Crystal; Symmetry; System; Method; Remark; Result; experiment
KNa3Ba4B24Se4; C2, monoclinic; -; HSE06; -; theoretical least direct gap 0.98 eV; -
scheelite-type LuVO4; I41/a; -; HSE06; -; theoretical least direct gap 4.18 eV; LuVO4 (I41/amd): band gap = 3.8 eV (single crystal)
LiSr4B3N6; Im-3m; -; HSE06; -; theoretical least direct gap 4.23 eV; -
Cu2Zn7Se8; Imm2, orthorhombic; -; HSE06; -; theoretical least direct gap 1.50 eV; -
cubic PbTiO3; Pm-3m; -; r2SCAN; -; theoretical least direct gap 1.92 eV; -
Cd4Al6O13; I-43m, cubic; -; HSE06; -; "theoretical least direct gap 3.98 eV; theoretical band gap with spin-orbit coupling 3.89 eV"; -
K7BiTe2; Immm, orthorhombic; -; HSE06; -; "theoretical least direct gap 0.79 eV; theoretical band gap with spin-orbit coupling 0.55 eV"; -
Sm3BiO6; Ia-3; -; HSEsol; 4f levels left out; "theoretical least direct gap 3.42 eV; theoretical band gap with spin-orbit coupling 3.21 eV"; -
Mg5Si3As6Te2; I-43m, cubic; -; HSE06; -; "theoretical least direct gap 1.79 eV; theoretical band gap with spin-orbit coupling 1.64 eV; density 3.70 g/cm³; energy above competing phases 69 meV/atom"; -
Na13Nb4O17; P-1, triclinic; -; HSE06; -; theoretical least direct gap 4.17 eV; -
MnTa2F12; R-3, rhombohedral; -; r2SCAN+U+rVV10; -; theoretical least direct gap 4.38 eV; -
MgGa2SiN4; I-42m; -; HSE06; -; theoretical least direct gap 4.37 eV; -
Se3O4; P3121, trigonal; -; r2SCAN+rVV10; -; theoretical least direct gap 1.67 eV; -
K5SbSe4; Cmc21, orthorhombic; -; HSE06+D3; -; "theoretical least direct gap 1.94 eV; theoretical band gap with spin-orbit coupling 1.88 eV; density 3.21 g/cm³; energy above competing phases 86 meV/atom"; -
GeSi; I-4m2, tetragonal; -; HSE06; -; "theoretical least direct gap 0.86 eV; theoretical band gap with spin-orbit coupling 0.79 eV"; Si0.5Ge0.5 (alloy, amorphous): optical gap = 1.45 eV (film, hydrogenated a-Si,Ge:H, about 50 at.% Ge, glow discharge, Tauc plot)
Sn3VMo3SbO16; Pm, monoclinic; -; r2SCAN; -; theoretical least direct gap 2.47 eV; -
InGeAsO6; P312, trigonal; -; HSE06; -; "theoretical least direct gap 4.14 eV; theoretical band gap with spin-orbit coupling 3.98 eV; density 6.33 g/cm³; energy above competing phases -9 meV/atom"; -
Ba5MgSc2Mo2O15; R-3m, rhombohedral; -; HSE06; -; "theoretical least direct gap 3.43 eV; density 6.02 g/cm³; energy above competing phases 2 meV/atom"; -
Zr2GeAsS4; P-3m1; no spin; HSE06; -; "theoretical least direct gap 1.24 eV; density 3.67 g/cm³"; -
CaAlGeN3; Cc, monoclinic; -; HSE06; -; theoretical least direct gap 4.63 eV; -
Ge20Si3; Pm-3n, cubic; -; HSE06; -; "theoretical least direct gap 1.99 eV; theoretical band gap with spin-orbit coupling 1.77 eV; density 4.37 g/cm³; energy above competing phases 52 meV/atom"; -
Ac6PdI10; P-1, triclinic; -; HSE06; -; theoretical least direct gap 0.42 eV; -
CsRbBa3IrTa3O13; Cmcm, orthorhombic; -; HSE06; -; theoretical least direct gap 1.99 eV; -
Be2SiC2; P42/nmc, tetragonal; -; HSE06; -; "theoretical least direct gap 1.89 eV; density 2.87 g/cm³; energy above competing phases 192 meV/atom"; -